{"formula": "BeIn4Ga2F8", "sg": "I-4m2", "xc": "derived from HSE06 and from an estimate of the branch point (r2SCAN+rVV10)", "shifted height of the branch point above the valence-band top [eV]": -0.09}
{"formula": "Sr3Cd2Sb2F4", "sg": "I4/mmm", "xc": "derived from HSE06 and from an estimate of the branch point (r2SCAN+rVV10)", "shifted height of the branch point above the valence-band top [eV]": -0.63}
{"formula": "Tl5Cd8Te5F11", "sg": "P-4m2", "xc": "derived from HSE06 and from an estimate of the branch point (r2SCAN+rVV10)", "shifted height of the branch point above the valence-band top [eV]": 0.73}
{"formula": "MgIn2F4", "sg": "P4_2/mbc", "xc": "derived from HSE06 and from an estimate of the branch point (r2SCAN+rVV10)", "shifted height of the branch point above the valence-band top [eV]": 0.54}